charge-compensated Al-doped tetragonal ZrO2 (P42/nmc) with Al on 12.5% of cation sites and vacancies on 3.12% of O sites, clamped to the polar phase's (111) plane at -2% biaxial strain, in its own lowest orientation, one quasi-random Zr28Al4O62 cell | PBEsol (remark: not checked against measurements; the tetragonal cell is distorted, and is tetragonal only on average) | mean optical dielectric constant: 5.25